1. cubic CoCu₇ (space group Fm3̄m), (311) surface: DFT (r2SCAN) surface energy 1.90 J/m²
2. cubic Mn₃CoGe (space group P2₁3), (110) surface: DFT (r2SCAN) surface energy 1.70 J/m²
3. tetragonal NbV₃Mn₆ (space group P4/mmm), (001) surface: DFT (r2SCAN) surface energy 2.08 J/m²
4. LaTh2Sb3Te (space group Cc), (110) surface: r²SCAN+rVV10 surface energy 1.03 J/m²
5. rhombohedral ZrNb₂Fe₅ (space group R3m), (112̄3) surface: DFT (r2SCAN) surface energy 2.60 J/m²
6. monoclinic V₈GaC₄ (space group C2/m), (100) surface: DFT (r2SCAN) surface energy 2.70 J/m²
7. monoclinic K₂NaSbCl₆ (space group P2₁/c), (011) surface: DFT (r2SCAN) surface energy 0.22 J/m²
8. tetragonal AgHg₆AlTe₈ (space group P4̄2m), (101) surface: r²SCAN+rVV10 surface energy 0.36 J/m²
9. tetragonal Fe₅B₃ (space group I4/mcm), (211) surface: DFT (r2SCAN) surface energy 2.87 J/m²
10. BNO4 (space group Cc), (111) surface: r²SCAN+rVV10 (remark: perhaps lowered by a distortion) surface energy 0.44 J/m²
11. monoclinic Cs₂SrCdI₆ (space group P2₁/c), (101) surface: r²SCAN+rVV10 surface energy 0.25 J/m²
12. tetragonal Mg₃Nb₁₅Sn₂ (space group P4̄m2), (101) surface: DFT (r2SCAN) surface energy 2.03 J/m²
13. Lu2NiGeF2 (space group P3m1), (0001) surface, no spin: DFT (r2SCAN) surface energy 0.49 J/m²
14. tetragonal Hf₃Zn₂ (space group I4/mmm), (103) surface: DFT (r2SCAN) surface energy 2.06 J/m²
15. cubic BaCu₂Ni₂F₁₂ (space group Pn3̄), (310) surface: r²SCAN+U (remark: may be polar) surface energy 0.64 J/m²
16. trigonal LiCaNdF₆ (space group P3), (101̄0) surface: DFT (r2SCAN) surface energy 0.69 J/m²
17. monoclinic Ca₄Lu₂Mn₃Al₉ (space group C2), (001) surface: DFT (r2SCAN) surface energy 1.00 J/m²
18. rhombohedral Y₂TiO₂N₂ (space group R3m), (0001) surface: DFT (r2SCAN) (remark: may be polar) surface energy 1.41 J/m²
19. monoclinic Nb₈Mn₁₂Be₃Zn (space group P2/m), (101) surface, without spin polarization: DFT-PBEsol surface energy 3.21 J/m²
20. hexagonal chromium germanium carbide (space group P6₃/mmc), (101̄3) surface, without spin polarization: DFT-PBEsol surface energy 2.07 J/m²
21. spinel Lu₂MgSe₄, (311) surface: DFT (r2SCAN) surface energy 0.72 J/m²
22. triclinic LiLa₂YHfTiO₉ (space group P1̄), (021̄) surface: DFT (r2SCAN) surface energy 1.25 J/m²
23. trigonal Li₆Ni₂CuN₃ (space group P3̄1m), (112̄0) surface: DFT (r2SCAN) surface energy 0.49 J/m²
24. Ta3BC2 (space group Pmmm), (001) surface: DFT (r2SCAN) surface energy 1.74 J/m²